compound, space group, case, functional, remark, surface energy [J/m2]
Ba3GaN3(010) surface, Cmcm, alternative termination, r2SCAN, -, 0.42
Co2NbAl(100) surface, I4/mmm, -, r2SCAN, -, 2.48
CdIn2Zr2S8, Imm2, (001) surface, r2SCAN, -, 0.30
ZnGeN2, Pca21, (100) surface, r2SCAN, -, 2.08
Na2In2Te3(131) surface, C2/m, -, r2SCAN, -, 0.28
Lu2Mg3Pb3(10-13) surface, P63/mcm, -, r2SCAN, -, 0.73
CdAlSiP3(101) surface, P21, -, r2SCAN+rVV10, -, 0.85
TiCo6Al(100) surface, Fm-3m, -, r2SCAN, -, 2.33
Hf2AsN2(01-13) surface, P-3m1, -, r2SCAN, -, 1.00
ZrNb2Cl6(101) surface, P-1, -, r2SCAN+rVV10, -, 0.26
B2SO6, C2, (001) surface, r2SCAN+rVV10, -, 0.69
In2SiSe4, I222, (010) surface, r2SCAN+rVV10, -, 0.21
Na2ZrGe2O7, P-1, (001) surface, r2SCAN+rVV10, -, 1.13
ScGe2(131) surface, Cmcm, -, LDA, -, 1.34
FePd13(001) surface, C2/m, -, r2SCAN, -, 1.62
Na2Ba9Sn3O4(110) surface, Cmmm, -, r2SCAN+rVV10, -, 0.66
V3WRe4OsAl(118) surface, I4/mmm, -, r2SCAN, -, 3.42
Hf2Zr5B4N4(01-15) surface, R-3m, -, r2SCAN, -, 2.41
KCu3Zr2O6(21-30) surface, P63/mcm, -, r2SCAN, perhaps lowered by a distortion, 0.90
K6PdI4, R-3c, (11-20) surface, r2SCAN+rVV10, -, 0.16
CsAgZrS3, Cmcm, (010) surface, r2SCAN+rVV10, -, 0.48
La2Pd5Si2(102) surface, P4/mmm, -, r2SCAN, -, 1.32
PtRuP8F24, R3m, (11-23) surface, r2SCAN+rVV10, -, 0.10
HfCl2, R3m, (0001) surface, r2SCAN+rVV10, -, 0.15
CaPd2Ga2(105) surface, I4/mmm, -, r2SCAN, -, 1.05
Sr23ZnZr4O32(221) surface, Cm, -, r2SCAN, -, 0.99
ordered Sc0.25Ga0.75N(100) surface, Pmn21, -, r2SCAN, -, 1.77
La3Al5O12 garnet(110) surface, -, -, r2SCAN, -, 1.27
Ba2YInO5(010) surface, Ima2, -, r2SCAN, may be polar, 1.68
Pa2GeO6(100) surface, Cc, -, r2SCAN+rVV10, -, 0.29
Ca13Pb2Ti15Tc2O48, P1, (010) surface, r2SCAN, -, 1.18
FeGeSi30(01-1) surface, P1, non-spin-polarized, r2SCAN, may be polar, 1.46